Computed values

formula  symmetry  system  method  refractive index at 247 nm  birefringence at 247 nm
Cs2VOF5  I4mm  gap: HSE06, wavelength: 247, thickness: 500  r2SCAN with independent particles and HSE06's gap, at 247 nm  1.81  0.278